- InGa₂AlP₄ (P-4m2, #115): DFT (PBEsol) calculated smallest direct gap 1.343 eV
- zinc-blende BeS, uniaxial strain ε = -1% along [001]: DFT (PBEsol) volume 14.1 Å³ per atom
- chalcopyrite CuBSe₂ (I-42d, #122), (100) biaxial strain, ε = -3%: PET-OMat-S (machine-learned potential) (remark: without LO-TO splitting) highest zone-center phonon 590 cm⁻¹
- TiNbMoZn (P4mm, #99): rVV10 formation energy -0.13 eV per atom